Calculated properties

With HSE06+BSE, we obtain for NaBa2O6I (space group Fm-3m) an exciton binding energy (lowest direct state) of 1.116 eV and a n_BSE(589 nm) of 1.914.

With r2SCAN meta-GGA, we obtain for Al2SSe2 (space group Cc, #9) ((010) biaxial strain, ε = -2%) a cell volume per atom of 24 A^3/atom.

Calculations on Na6OSe2 (space group P-3m1, #164) with HSE06 hybrid DFT yield an electron effective mass m* of 0.24 mₑ.

Calculations on SrLaAg2P2 (space group P-3m1) with DFT-LDA yield a formation enthalpy of -0.9 eV atom⁻¹.

Calculations on Mg6TeS5 (space group Cm, #8) with HSE06+D3(BJ) yield a formation enthalpy of -1.4 eV atom⁻¹.

Calculations on Bi2VSbO8 (space group I-4, #82) with r2SCAN meta-GGA (remark: doubtful: two programs disagree under PBEsol) yield a static k value of 49.

With CHGNet 0.3.0+D3(BJ) (machine-learned potential), we obtain for Ca2CdWO6 (space group R3) a bulk modulus B of 97 GPa.

With DFT (PBEsol), we obtain for ScNaTe2 (space group P-42_1m, #113) a cell volume per atom of 28 A^3/atom.

Calculations on TiCr5 (space group C2/m, #12) with PET-OMat-S (machine-learned potential) yield a cell volume per atom of 12 A^3/atom.

With GFN1-xTB (tight binding), we obtain for ZrTi5N6 (space group P4/mmm, #123) a cell volume per atom of 9 A^3/atom.

With r²SCAN+rVV10, we obtain for W2TiSi2C5 (space group R3m, #160) (under uniaxial strain of +3% in the [0001] direction, other dimensions fixed) a mean density of states in a window of roughly ±0.2 eV centred on EF of 0.333 states/eV per atom, an energy relative to the unstrained structure of 13.37 meV atom⁻¹ and a tension-positive uniaxial stress of 11.84 GPa.

With DFT (PBEsol), we obtain for TiNbFe (space group Imma) a bulk modulus B of 184 GPa.

With DFT (PBEsol), we obtain for GaSnO3 (space group P-31m, #162) a calculated Eg of 1.2 eV.

Calculations on Cd2SnGeP4 (space group I-4, #82) ((100) biaxial strain, ε = +2.4%) with MACE-MPA-0+D3(BJ) (machine-learned potential) yield a cell volume per atom of 24 A^3/atom.

Calculations on CsRbSrSe2O8 (space group R3m, #160) with HSE06 hybrid DFT yield a calculated minimum direct energy gap of 6.079 eV.

With r2SCAN meta-GGA, we obtain for SrPdTe (space group F-43m, #216) (at the lattice parameters of CaPdTe) a lowest optical phonon frequency at Γ (imaginary shown as negative) of 106.6 cm^-1.